DFT results

| Crystal | Symmetry | Theory | Theoretical band gap [eV] |
|---|---|---|---|
| monoclinic CaScAlSiO6 | C2 | hybrid DFT (HSE06) | 6.7 |